First-principles data

[DFT-HSE06] cubic Y₂O₃, complex of a calcium atom occupying an yttrium lattice site and a silicon atom occupying an yttrium lattice site (Ca_Y–Si_Y), charge -1, spin 1/2, on the Y site with 6 O at a mean 2.28 Å and the Y site with 6 O at a mean 2.28 Å, about C1 symmetry, nucleus: Ca with 6 O at 2.27 to 2.71 Å, part of the defect, 6.62 Å from the atom with the most spin (remark: this charge is never the stable one; the isotropic part lacks core polarization): a_iso for calcium-43 = -0.37 MHz, anisotropic ⁴³Ca hyperfine constant b (A∥ = a + 2b) = -0.02 MHz